Computed values

* SrAu2AgAl2 (space group P-3m1, No. 164): PET-OMat-S (machine-learned potential) E_f -0.5 eV per atom
* Nb2AsP (space group Pc): PBEsol lattice constant a 4.782 angstrom, b lattice parameter 9.553 angstrom, c lattice constant 6.207 angstrom
* HfNi2Te3 (space group C2/m, No. 12), (001) surface, film 7.1 angstroms in thickness: MACE-MPA-0 (machine-learned potential) E_surf 0.4 J/m²
* Au3Ag4 (space group Immm, No. 71): EAM (force field) bulk modulus B 129 GPa